Calculated properties

| formula | symmetry | case | functional | remark | result |
|---|---|---|---|---|---|
| Sb4Se2STe3 | No. 8 | - | GGA-PBEsol | - | minimum distance from S to its nearest neighbors 2.621 Å; longest S–neighbour distance in the first coordination sphere 2.621 Å |
| MgPb4S3Se2 | No. 8 | - | r²SCAN | - | minimum distance from S to its nearest neighbors 2.625 Å; longest S–neighbour distance in the first coordination sphere 3.149 Å |
| Cd4SiS6 | No. 9 | - | GGA-PBEsol | - | minimum distance from S to its nearest neighbors 2.118 Å; longest S–neighbour distance in the first coordination sphere 2.537 Å |
| monoclinic Ga2S3 | No. 9 | - | GGA-PBE | - | minimum distance from S to its nearest neighbors 2.242 Å; longest S–neighbour distance in the first coordination sphere 2.375 Å |
| In4S5Se | No. 5 | - | GGA-PBE | - | minimum distance from S to its nearest neighbors 2.573 Å; longest S–neighbour distance in the first coordination sphere 2.793 Å |
| Cd3STe2 | No. 8 | - | r²SCAN | - | minimum distance from S to its nearest neighbors 2.555 Å; longest S–neighbour distance in the first coordination sphere 2.634 Å |
| Sn2PtS5Se | No. 8 | - | PBE+D3(BJ) | - | minimum distance from S to its nearest neighbors 2.390 Å; longest S–neighbour distance in the first coordination sphere 2.606 Å |
| HfSn3S7Se | No. 6 | - | PBE+D3(BJ) | - | minimum distance from S to its nearest neighbors 2.503 Å; longest S–neighbour distance in the first coordination sphere 2.692 Å |
| HfS3 | P21/m | - | PBE+D3(BJ) | - | minimum distance from S to its nearest neighbors 2.087 Å; longest S–neighbour distance in the first coordination sphere 2.679 Å |
| scotlandite (PbSO3) | - | - | GGA-PBEsol | - | minimum distance from S to its nearest neighbors 1.539 Å; longest S–neighbour distance in the first coordination sphere 1.543 Å |
| Pb2Sn4S3Se3 | No. 6 | - | GGA-PBE | - | minimum distance from S to its nearest neighbors 2.807 Å; longest S–neighbour distance in the first coordination sphere 3.197 Å |
| CdSn5S6 | Pm | - | r2SCAN+rVV10 | - | minimum distance from S to its nearest neighbors 2.559 Å; longest S–neighbour distance in the first coordination sphere 3.248 Å |
| MoWS4 | C2/m | - | PBE+D3(BJ) | - | minimum distance from S to its nearest neighbors 2.399 Å; longest S–neighbour distance in the first coordination sphere 2.406 Å |
| ZrSn2S6 (zirconium tin sulfide) | No. 12 | - | r2SCAN+D3(BJ) | - | minimum distance from S to its nearest neighbors 2.555 Å; longest S–neighbour distance in the first coordination sphere 2.606 Å |
| MoSTe | No. 8 | - | PBE+D3(BJ) | - | minimum distance from S to its nearest neighbors 2.391 Å; longest S–neighbour distance in the first coordination sphere 2.425 Å |
| InNbO2S2 | P21 | - | GGA-PBEsol | - | minimum distance from S to its nearest neighbors 2.552 Å; longest S–neighbour distance in the first coordination sphere 3.182 Å |
| La4TeS3O4 | No. 8 | - | GGA-PBE | - | minimum distance from S to its nearest neighbors 2.140 Å; longest S–neighbour distance in the first coordination sphere 2.439 Å |
| Ge4SSe2Te | No. 6 | - | rev-vdW-DF2 | - | minimum distance from S to its nearest neighbors 2.408 Å; longest S–neighbour distance in the first coordination sphere 2.518 Å |
| Ge4SSe3 | No. 6 | - | rev-vdW-DF2 | - | minimum distance from S to its nearest neighbors 2.433 Å; longest S–neighbour distance in the first coordination sphere 2.506 Å |
| CuGaSTe | R3m | - | GGA-PBEsol | doubtful | minimum distance from S to its nearest neighbors 2.213 Å |
| Zn4Te3S | No. 8 | - | GGA-PBEsol | - | minimum distance from S to its nearest neighbors 2.366 Å; longest S–neighbour distance in the first coordination sphere 2.443 Å |
| Mo4S3Se5 | No. 6 | - | PBE+D3(BJ) | - | minimum distance from S to its nearest neighbors 2.396 Å; longest S–neighbour distance in the first coordination sphere 2.404 Å |
| Zr2Sn2SSe7 | No. 8 | - | PBE+D3(BJ) | - | minimum distance from S to its nearest neighbors 2.506 Å; longest S–neighbour distance in the first coordination sphere 2.802 Å |
| WMoS2Se2 | No. 8 | - | r2SCAN+D3(BJ) | - | minimum distance from S to its nearest neighbors 2.390 Å; longest S–neighbour distance in the first coordination sphere 2.415 Å |
| WTi3S3Se5 | No. 6 | - | PBE+D3(BJ) | - | minimum distance from S to its nearest neighbors 2.397 Å; longest S–neighbour distance in the first coordination sphere 2.452 Å |
| Ge8SSe7 | No. 6 | - | rev-vdW-DF2 | - | minimum distance from S to its nearest neighbors 2.442 Å; longest S–neighbour distance in the first coordination sphere 2.511 Å |
| CuCrOS | No. 6 | +3.6% [010]/[100] shear strain | GGA-PBEsol | doubtful: the cell may not be fully relaxed | minimum distance from S to its nearest neighbors 2.275 Å; longest S–neighbour distance in the first coordination sphere 2.673 Å |
| PtSn2Nb2S10 | Cm | +4.5% shear strain between [001] and [010] | PBE+D3(BJ) | - | minimum distance from S to its nearest neighbors 2.308 Å |
| ScGaS3 (scandium gallium sulfide) | No. 156 | at a pressure of 0.5 GPa | PBE+D3(BJ) | doubtful | minimum distance from S to its nearest neighbors 2.220 Å |
| Be3Zn3S4Se2 | No. 8 | - | GGA-PBE | - | minimum distance from S to its nearest neighbors 2.091 Å; longest S–neighbour distance in the first coordination sphere 2.376 Å |
| Mo4S3Se2Te3 | No. 6 | - | PBE+D3(BJ) | - | minimum distance from S to its nearest neighbors 2.385 Å; longest S–neighbour distance in the first coordination sphere 2.424 Å |
| P4S5 | No. 11 | - | r2SCAN+D3(BJ) | - | minimum distance from S to its nearest neighbors 2.101 Å; longest S–neighbour distance in the first coordination sphere 2.129 Å |